Simulation summary

At the hybrid DFT (HSE06) level, the Ti-on-Si substitutional center near the interface of SiO2 with the polar basal planes of 4H-SiC (1.3 Å deep in 4H-SiC from interface 2, SiO2 on the (000-1) C face, 4-fold C-coordinated site) (remark: one site in one model; its depth differs with its charge; this method missed its lab check) shows an isotropic hyperfine coupling constant A_iso of the 47Ti nucleus with the most spin density, charge state -3 of 25.3 MHz.